| compound | system | theory | remark | a_iso (121Sb, atom with the most spin, q = +1) [MHz] |
|---|---|---|---|---|
| Sb substituting for the C atom at a dangling-bond site (three Si back bonds) near the interface between SiO2 and the polar faces of 4H-SiC | 1.0 Å from the SiO2/4H-SiC(000-1) C-face interface (interface 2), on the 4H-SiC side | DFT-HSE06 | one site in one model; its depth differs with its charge; this method missed its lab check | -34.0 |